{"compound": "MnZr(BO3)2(10-14) slab", "space_group": "#148", "system": "outermost layer O, subsurface O and MnZrB2O2", "method": "r2SCAN+U", "surface energy [J m-2]": 0.96}
{"compound": "CaMgPb(101) slab", "space_group": "#62", "system": "outermost layer Pb, subsurface Ca", "method": "r2SCAN", "surface energy [J m-2]": 0.72}
{"compound": "MgVO3", "space_group": "Cmcm", "system": "(101) surface, ending in MgVO3 over MgVO3", "method": "r2SCAN+U", "surface energy [J m-2]": 0.89}
{"compound": "Ti5CuSb2(101) slab", "space_group": "#140", "system": "outermost layer Ti, subsurface Sb", "method": "r2SCAN", "surface energy [J m-2]": 1.53}
{"compound": "Ba2CaUO6(10-1) slab", "space_group": "#14", "system": "outermost layer O, subsurface O", "method": "r2SCAN", "surface energy [J m-2]": 1.08}
{"compound": "AgPdF6", "space_group": "P-1", "system": "(100) surface, ending in F over 2 F", "method": "r2SCAN", "surface energy [J m-2]": 0.22}
{"compound": "Ti2TeSe6(20-1) slab", "space_group": "#12", "system": "outermost layer 3 Se, subsurface Ti2Te", "method": "r2SCAN+rVV10", "surface energy [J m-2]": 0.15}
{"compound": "Cu2MnSiSe4(010) slab", "space_group": "#31", "system": "outermost layer 2 Se, subsurface 2 Cu", "method": "r2SCAN", "surface energy [J m-2]": 0.20}
{"compound": "ScTi4N5", "space_group": "Immm", "system": "(001) surface, ending in half a plane of ScN over TiN", "method": "r2SCAN", "surface energy [J m-2]": 2.05}
{"compound": "Pt3B2", "space_group": "R-3c", "system": "(0001) surface, ending in B over 3 Pt", "method": "r2SCAN", "surface energy [J m-2]": 1.56}
{"compound": "Al3O3N(001) slab", "space_group": "#62", "system": "outermost layer a half-occupied layer of Al2O4, subsurface Al", "method": "r2SCAN", "surface energy [J m-2]": 1.92}
{"compound": "BaAuSb(10-12) slab", "space_group": "#194", "system": "outermost layer AuSb, subsurface 2 Ba", "method": "r2SCAN+rVV10", "surface energy [J m-2]": 0.74}
{"compound": "Ru2Pt3(01-12) slab", "space_group": "#166", "system": "outermost layer Ru, subsurface Pt", "method": "r2SCAN", "surface energy [J m-2]": 2.37}
{"compound": "BaCuN(001) slab", "space_group": "#15", "system": "outermost layer a half-occupied layer of Ba, subsurface Ba and N", "method": "r2SCAN", "surface energy [J m-2]": 0.68}
{"compound": "Ti5Si3B(10-11) slab", "space_group": "#193", "system": "outermost layer a half-occupied layer of Ti2B, subsurface TiSi", "method": "r2SCAN", "surface energy [J m-2]": 2.42}
{"compound": "Sm(SeO3)Cl(001) slab", "space_group": "#62", "system": "outermost layer OCl, subsurface Se", "method": "r2SCAN", "surface energy [J m-2]": 0.71}
{"compound": "Sr2CoN2(101) slab", "space_group": "#139", "system": "outermost layer Sr, subsurface N", "method": "r2SCAN", "surface energy [J m-2]": 1.14}
{"compound": "B1 YSe(110) slab", "system": "outermost layer YSe, subsurface YSe", "method": "r2SCAN", "surface energy [J m-2]": 0.94}
{"compound": "Ba(OH)2·H2O(120) slab", "space_group": "#26", "system": "outermost layer H, subsurface a half-occupied layer of O2H2, a half-occupied layer of O2H2, O, Ba, H and H", "method": "r2SCAN+rVV10", "surface energy [J m-2]": 0.55}
{"compound": "ordered Sr2Mg0.5Zn0.5(100) slab", "space_group": "#123", "system": "outermost layer a half-occupied layer of Sr2Mg, subsurface Sr2Zn", "method": "r2SCAN", "surface energy [J m-2]": 0.58}
{"compound": "AlVO4", "space_group": "C2/m", "system": "(010) surface, ending in AlVO4 over AlVO4", "method": "r2SCAN", "surface energy [J m-2]": 1.06}
{"compound": "BaPt2Si2(31-3) slab", "space_group": "#15", "system": "outermost layer BaPt2Si, subsurface 2 Si", "method": "r2SCAN", "surface energy [J m-2]": 1.02}
{"compound": "Sr10Bi4O3(101) slab", "space_group": "#139", "system": "outermost layer a half-occupied layer of SrO, subsurface Sr, SrO and Sr", "method": "r2SCAN+rVV10", "surface energy [J m-2]": 0.49}
{"compound": "Zr5CuBi3", "space_group": "P63/mcm", "system": "(11-20) surface, ending in Zr over 2 Bi", "method": "r2SCAN", "surface energy [J m-2]": 1.23}